HSE run on rhombohedral potassium niobium oxide (R3m) finished: computed energy gap = 3.94 eV